DFT results

With r²SCAN+rVV10, we obtain for TaSeF₃ (Imm2) a ΔEf of -2.56 eV atom⁻¹.

Calculations on Li2MgSbH (P4/mmm) with DFT-HSE06 yield a ΔEf of -0.53 eV atom⁻¹.